DFT results

Formula & Space group & System & Method & Result \\
\hline
sodium lanthanum titanate & P4/mmm, #123 & ε_[110] = +1.6%, uniaxial & PBEsol & cell length a 3.874 Å; unit cell dimension c 7.760 Å; ρ 5.043 g cm⁻³; mean nearest-neighbor separation 2.078 Å; shortest Na–neighbor distance in the first coordination shell 2.712 Å; longest Na–X distance (X = first-shell neighbor) 2.843 Å \\
RbVF$_6$ & P4$_2$/mcm, #132 & - & PBE+U & cell length a 5.362 Å; unit cell dimension c 10.23 Å \\
W$_2$S$_3$Te & Imm2, #44 & ε_[100] = +1%, uniaxial & PBE+D3(BJ) & cell length a 3.267 Å; b 25.79 Å; unit cell dimension c 5.549 Å; ρ 8.404 g cm⁻³; mean nearest-neighbor separation 2.456 Å; shortest Te–neighbor distance in the first coordination shell 2.703 Å \\
WTiSi$_2$ & Imm2, #44 & ε_[001] = -0.5%, uniaxial & PBEsol & cell length a 3.089 Å; b 7.853 Å; unit cell dimension c 4.745 Å; ρ 8.305 g cm⁻³; mean nearest-neighbor separation 2.566 Å; shortest W–neighbor distance in the first coordination shell 2.563 Å \\